Simulation summary

## Sr2La2MgRuO8 (P-1)
r²SCAN results
volume: 13.7 Å³/atom

## orthorhombic Br1 I2 Ru1 (Amm2, No. 38)
r²SCAN+rVV10 results
states at the Fermi level: 0.14 per eV per atom

## triclinic Cu2 Ir2 Zn3 (P-1, No. 2)
r²SCAN results
unscreened plasma energy of free electrons: 4.53 eV
least unscreened plasma energy over polarisations: 3.84 eV
lowest plasmon: 16.31 eV
plasmonic quality −ε1/ε2 at 633 nm: 0.18
sunlight absorbed by an opaque piece: 38 %
daylight through a 10 nm film: 24 %

## orthorhombic Ca1 Sn2 Y1 (Pmc2_1, No. 26)
r²SCAN results
colour CIELAB (L*): 72
colour CIELAB (a*): 0.00
colour CIELAB (b*): -3
colour CIELAB (C*): 3

## Rb2HfBr5F (I4mm)
r²SCAN+rVV10 results
quadrupole coupling size (Hf): 2107 MHz
highest NQR line (Hf): 452 MHz
field gradient Vzz (F): 1.63 ×10²¹ V/m²
field gradient's asymmetry (F): 0.00

## monoclinic Fe1 Rb1 S2 (C2/c, No. 15)
r²SCAN+rVV10 results
bulk over shear modulus: 2.14
longitudinal sound speed: 3.35 km/s
transverse sound speed: 1.80 km/s
mean sound speed: 2.00 km/s
Debye temperature: 201 K
minimum lattice thermal conductivity: 0.44 W/(m K)

## tetragonal B1 Ca2 Pd6 (P4/mmm, No. 123)
r²SCAN results
mean Bader basin volume (Ca): 11.8 Å³
mean Bader basin volume (Pd): 19.1 Å³
mean Bader basin volume (B): 6.7 Å³

## tetragonal Br1 F2 I1 Sr2 (P4mm, No. 99)
r²SCAN+rVV10 results
volume: 23.8 Å³/atom